Computed values

| Crystal | Symmetry | Case | Functional | Remark | Result |
|---|---|---|---|---|---|
| NiCu | R-3m | - | r²SCAN | - | unit cell dimension a 2.488 angstrom; unit-cell parameter c 24.51 angstrom; density 9.272 g/cc; avg. NN distance r$_{NN}$ 2.461 angstrom; minimum nearest-neighbour distance 2.435 angstrom |
| tetragonal MoCo$_{8}$ | I4/mmm, No. 139 | - | GGA-PBEsol | - | density of states within about 0.4 eV of the Fermi energy 1.286 states/eV per atom; spin polarisation in the vicinity of the Fermi level -42.19 %; largest local magnetic moment (spin contribution) 1.304 μB |
| trigonal Ca$_{2}$MgAg$_{3}$ (10$\bar{1}$0) surface | P$\bar{3}$m1, No. 164 | 13.0-Å-thick slab | vdW-DF2 | doubtful: it includes the strain energy of another functional's geometry | surface energy σ 0.77 J m-2 |
| rhombohedral Ga$_{4}$Al$_{2}$N$_{3}$P$_{3}$ | R3, No. 146 | arsenic on the nitrogen site (AsN), 1 out of 6 | LDA | doubtful: it includes the strain energy of another functional's geometry | energy of substitution 0.29 eV |